First-principles data

an isolated pair of neutral Ta and W atoms (lowest electronic state found, classical scattering by the repulsive part of the potential, by centre-of-mass energy) was studied in scalar-relativistic LDA (remark: not checked against measurements), where its momentum-transfer cross section (at 100 eV) equals 4.84 Å², its momentum-transfer cross section (at 300 eV) equals 3.38 Å², its momentum-transfer cross section (at 1000 eV) equals 2.09 Å² and its momentum-transfer cross section (at 3000 eV) equals 1.25 Å².
Within scalar-relativistic CCSD(T), a pair of neutral Ru and Xe atoms in vacuum (vs. Ecm, classical scattering on the repulsive part of V(r), lowest state found) (remark: not checked against measurements) is found to have a momentum-transfer cross section (at 100 eV) of 5.50 Å² and a momentum-transfer cross section (at 300 eV) of 3.56 Å².
a pair of neutral Pd and La atoms in vacuum (vs. Ecm, classical scattering on the repulsive part of V(r), lowest state found) was studied in scalar-relativistic PBE0 (remark: not checked against measurements), where its momentum-transfer cross section (at 100 eV) equals 5.07 Å², its momentum-transfer cross section (at 300 eV) equals 3.43 Å², its momentum-transfer cross section (at 1000 eV) equals 2.01 Å² and its momentum-transfer cross section (at 3000 eV) equals 1.09 Å².
Within scalar-relativistic CCSD(T), a pair of neutral He and Co atoms in vacuum (vs. Ecm, classical scattering on the repulsive part of V(r), lowest state found) (remark: not checked against measurements; less sure, as one determinant describes the pair poorly) is found to have a momentum-transfer cross section (at 100 eV) of 1.13 Å², a momentum-transfer cross section (at 300 eV) of 0.549 Å², a momentum-transfer cross section (at 1000 eV) of 0.221 Å² and a momentum-transfer cross section (at 3000 eV) of 0.0777 Å².
a pair of neutral Sn and Ta atoms in vacuum (vs. Ecm, classical scattering on the repulsive part of V(r), lowest state found) was studied in scalar-relativistic r2SCAN (remark: not checked against measurements), where its momentum-transfer cross section (at 100 eV) equals 5.53 Å², its momentum-transfer cross section (at 300 eV) equals 3.57 Å², its momentum-transfer cross section (at 1000 eV) equals 2.05 Å² and its momentum-transfer cross section (at 3000 eV) equals 1.15 Å².
a pair of neutral Mg and Pd atoms in vacuum (vs. Ecm, classical scattering on the repulsive part of V(r), lowest state found) was studied in scalar-relativistic Hartree-Fock (remark: not checked against measurements), where its momentum-transfer cross section (at 100 eV) equals 3.58 Å², its momentum-transfer cross section (at 300 eV) equals 2.13 Å², its momentum-transfer cross section (at 1000 eV) equals 1.06 Å² and its momentum-transfer cross section (at 3000 eV) equals 0.503 Å².
Within scalar-relativistic Hartree-Fock, a pair of neutral Zn and Te atoms in vacuum (vs. Ecm, classical scattering on the repulsive part of V(r), lowest state found) (remark: not checked against measurements) is found to have a momentum-transfer cross section (at 100 eV) of 4.45 Å², a momentum-transfer cross section (at 300 eV) of 2.87 Å², a momentum-transfer cross section (at 1000 eV) of 1.61 Å² and a momentum-transfer cross section (at 3000 eV) of 0.842 Å².
Within scalar-relativistic r2SCAN, a pair of neutral As and Cs atoms in vacuum (vs. Ecm, classical scattering on the repulsive part of V(r), lowest state found) (remark: not checked against measurements) is found to have a momentum-transfer cross section (at 100 eV) of 5.26 Å², a momentum-transfer cross section (at 300 eV) of 3.22 Å², a momentum-transfer cross section (at 1000 eV) of 1.76 Å² and a momentum-transfer cross section (at 3000 eV) of 0.917 Å².